Computed values

The (001) face of SnF3 (space group Fm-3m) (thickness t = 13.0 Å) was studied in SevenNet-0 (machine-learned potential), where its E_surf equals 0.16 J/m².
Within vdW-DF-cx, the (11-20) face of BaRhPd2Ga4 (space group R-3m) (thickness t = 8.5 Å) is found to have an electronic density of states near the Fermi level (within about 0.2 eV) of 0.447 states/eV per atom.
Within r2SCAN+SOC, neutral antisite Sc on the Hf sublattice (Sc(Hf)) in Sc4HfNi5 (space group P4/mmm) (40-atom supercell, elemental reference states) (remark: doubtful: it includes the strain energy of another functional's geometry) is found to have an E_f of -0.11 eV.
The (100) face of Ba8La (space group I4/mmm) (thickness t = 6.3 Å) was studied in WC, where its electronic density of states near the Fermi level (within about 0.2 eV) equals 1.597 states/eV per atom.
Neutral antisite Al on the Zn sublattice (Al(Zn)) in TiCu4ZnAl2 (space group P4/mmm) (32-atom supercell, elemental reference states) was studied in PBEsol, where its E_f equals -0.27 eV.
Within HISS, TiAl3 (space group I4/mmm) is found to have an electronic density of states near the Fermi level (within about 0.4 eV) of 0.275 states/eV per atom.
TiAuIn2 (space group P4/mmm) was studied in LDA (VWN), where its calculated band gap Eg equals 0.00 eV.
In substituting for Cd (next to 4 S) in Pb3Cd3S4Se2 (space group Cm) (1 in 9) was studied in r²SCAN, where its unit-cell parameter a equals 15.25 Å, its unit-cell edge length b equals 4.458 Å, its c equals 10.65 Å, its average bond length at the dopant site (4 nearest neighbors) equals 2.719 Å and its ΔV_atom/V_atom equals 0.393 %.
Ti2Si5C7 (space group R3m) was studied in PBE0, where its calculated widest band gap in the vicinity of the Fermi level equals 2.574 eV and its calculated energy of the lowest unoccupied state relative to the highest occupied state equals 2.574 eV.
A (100) film of CoPt2Ni (about 9 Å thick ({110} on the underlying tetragonal axes), with Pd for the outermost Pt) was studied in HISS, where its electron work function equals 4.46 eV.
Gd substituting for La (Gd(La)) in double perovskite MgLa2GeO6 (1 out of 6) was studied in PBEsol, where its net spin magnetisation per cell equals 7 Bohr magnetons and its maximum site-projected spin moment equals 6.790 Bohr magnetons.
The (0001) surface of La3Co3Bi (space group P63/m) (4.2 Å film) was studied in r²SCAN, where its magnetization M equals 0.00 μ_B/atom.